First-principles data

## S occupying a Ni site at the coincidence-site-lattice Σ5 (210)[001] symmetric tilt boundary in fluorite NiSi₂, 1.30 nm² per solute atom
r2SCAN results
remark: not checked against measurements; the cut leaves faces that lie above the crystal's plain ones
Rice-Wang change in work of separation per solute atom, solute at its most stable site on either fracture surface (negative if embrittling): -2.58 eV
change in ideal work of separation per area, solute in its most stable free-surface site on either side: -0.32 J/m²
FS segregation energy of the solute from a substitutional site in bulk NiSi₂, minimum-energy site on either fracture surface (negative = bound): -5.40 eV

## baddeleyite-type HfO₂, Co dopant on a Hf site (Co(Hf)), charge state -2, total spin 3/2, approximate point group C1
HSE06 results
sum of Co atomic spin populations: 2.77 electrons
sum of Hf atomic spin populations: 0.01 electrons
sum of O atomic spin populations: 0.22 electrons

## Cu [Fm3̄m, cubic], In_Cu–Pt_Cu defect pair, 2.66 Å pair in a 108-site cell, parent sites 2.53 Å apart, 4 host atoms common to both first shells
r2SCAN results
nearest Pt–Cu separation: 2.54 Å
displacement of Pt from the ideal lattice site: 0.07 Å

## rhombohedral AlLaO₃ [R3̄c, rhombohedral], lanthanum–oxygen divacancy (V(La)–V(O)), defect charge of -1
r2SCAN results
remark: such values missed their lab check, which had only other elements
Al 2p ΔBE (initial state, defective minus perfect crystal, 2-atom average at 2.5 Å from the defect center): 0.02 eV
La 3d ΔBE (initial state, defective minus perfect crystal, 2-atom average at 3.1 Å from the defect center): -0.16 eV
ΔE_B(La 3d) w.r.t. perfect bulk (initial-state approx., 1 atom, 4.2 Å from defect center): -0.33 eV
ΔE_B(Al 2p) w.r.t. perfect bulk (initial-state approx., 1 atom, 4.3 Å from defect center): -0.15 eV
ΔE_B(La 3d) w.r.t. perfect bulk (initial-state approx., 1 atom, 6.6 Å from defect center): -0.27 eV